crystal & system & method & remark & thermodynamic threshold energy at 0 K [eV] \\
\hline
electron-impact cracking of TeCl(NiPr₂) gas to Te(NiPr₂)⁺ + Cl + 2e⁻ & - & ωB97M-V//ωB97X-D3(BJ) & not checked against measurements; a ground state's spin is unsure; spin-contaminated & 9.91 \\
the gas-phase dissociative electron attachment e⁻ + Te(tBu)Cl → Te(tBu) + Cl⁻ & - & PBE0-D3(BJ)//ωB97X-D3(BJ) & not checked against measurements & -0.76 \\
gas-phase dissociative electron attachment e⁻ + Mo(allyl)2 → Mo(allyl)⁻ + allyl & - & CCSD(T)//ωB97X-D3(BJ) & not checked against measurements; a ground state's spin is unsure & 2.57 \\
gas-phase dissociative electron attachment e⁻ + TiCl3(dmp) → TiCl2(dmp)⁻ + Cl & dmp: 3-dimethylaminopropyl & PBE0-D3(BJ)//ωB97X-D3(BJ) & not checked against measurements & 2.85 \\